First-principles data

[DFT (PBEsol)] Pd3Cu (Cmmm), (001)-plane biaxial strain: +1.6%: longest distance from Cu to its first shell of neighbours = 2.727 Å, strain normal to the (001) plane = -1.298 %